Calculated properties

We ran r2SCAN+U+rVV10 on TiMnRbCl₆ [C2/c] and found that its quadrupole coupling size (Mn) is 3.91 MHz, its highest NQR line (Mn) is 1.10 MHz, its field gradient Vzz (Ti) is 9.00 ×10²¹ V/m², its field gradient's asymmetry (Ti) is 0.25, its quadrupole coupling size (Ti) is 53.7 MHz and its highest NQR line (Ti) is 11.4 MHz.
When Zn₂Ni₅Nb [I4/mmm] is calculated with r2SCAN, the absorption of a small sphere in water (400 to 700 nm) is 9.5 μm²/μm³ and the absorption of a small sphere in water (700 to 1350 nm) is 2.7 μm²/μm³.
We ran HSE06 on PuB₂H₈ [R3̄m] and found that its calculated least direct gap is 1.25 eV.
We ran r2SCAN on Cu₂Ca₃ [P4/mbm] and found that its formation energy is -0.1 eV/atom.
We ran r2SCAN on europous oxide [Fm3̄m] and found that its reflectance (450 nm) is 18 %, its reflectance (550 nm) is 24 %, its reflectance (633 nm) is 31 % and its reflectance (650 nm) is 31 %.
We ran r2SCAN on Zn₆Ag₂Pd [P6̄2m] and found that its formation energy is -0.1 eV/atom.
When Mg3AuGa3Ge2 [P-62m] is calculated with r2SCAN, the states at Fermi level with spin-orbit coupling is 0.23 per eV per atom.
We ran r2SCAN on cobalt pentlandite (Co₉S₈) and found that its mean Bader charge (Co) is 0.52 e and its mean Bader charge (S) is -0.59 e.
When AlP₃N₃Cl₉ [Pmn2₁] is calculated with r2SCAN+rVV10, the formation energy is -1.0 eV/atom.
When Zn₃Mg₈Ca₃ [Immm] is calculated with r2SCAN, the colour CIELAB (L*) is 90, the colour CIELAB (a*) is 0.00, the colour CIELAB (b*) is 4 and the colour CIELAB (C*) is 4.
When NdRbF₄ [Pnma] is calculated with r2SCAN, the electron density of states mass is 0.63 m_e, the effective density of conduction states at 300 K is 1.3e+19 per cm³, the distance to the next conduction band is 0.05 eV, the hole mass is 17 m_e, the hole density of states mass is 20 m_e and the effective density of valence states at 300 K is 2.3e+21 per cm³.
We ran r2SCAN on Ga₄RhHf [Cmcm] and found that its colour CIELAB (L*) is 81, its colour CIELAB (a*) is -1, its colour CIELAB (b*) is 3 and its colour CIELAB (C*) is 3.
When Ta4GaAl [P4/mcc] is calculated with r2SCAN, the formation energy is -0.3 eV/atom.
We ran r2SCAN+rVV10 on PaDySe₄ [C2/m] and found that its formation energy is -1.8 eV/atom.
We ran r2SCAN on V₄CSe₅ [C2/m] and found that its bulk modulus is 35 GPa.
When Th6Mn23-type Yb6Fe23 [Fm-3m] is calculated with r2SCAN, the site moments (Yb) is 0.30 μB.